Calculated properties

Crystal, Space group, Method, Average DOS within approximately ±0.2 eV of the Fermi level [states/eV per atom]
Ta7Ni, No. 139, HSE06, 0.523